Calculated properties

Formula & Space group & Case & Theory & Remark & Result \\
\hline
Ba₂CoAgC & P4/mmm, no. 123 & pressurized to 1.5 GPa & vdW-DF2 & - & atomic volume 26.3 Å³ per atom \\
MgSe & R3m, no. 160 & [1-100] axis strained uniaxially by -0.8% & r2SCAN & doubtful: differences from other cells or methods may come from unequal k-meshes, smearings or other settings; without LO-TO splitting & ω_max(Γ) 314 1/cm \\
Mo2S2SeTe & Cm & +2% biaxial strain in the (100) plane, other dimensions held & rVV10 & - & calculated smallest valence-to-conduction band gap at the same k-point 0.950 eV \\
Ba₄SrAu₂S₇O & Cm, no. 8 & - & LDA & doubtful: it includes the strain energy of another functional's geometry & formation energy per atom -1.58 eV/atom \\